Compound, System, Method, Remark, Interatomic distance between bonded N and C atoms [Å], H···A contact length of the accepted hydrogen bond (D = O) [Å], Height above the topmost non-hydrogen atom of the adsorbate-free surface [Å]
"SiO₂ (amorphous, 4.1 surface OH per nm²)", "N atom (in a molecule with no bond to the surface; bonded to 2 C; accepting an H bond from O) of intact adsorbed pyridine, coverage 0.69 per nm²", r²SCAN+rVV10, "one small patch, and a learned potential made the glass; the surface is metastable, as it has a lower form", 1.34, 1.54, -0.2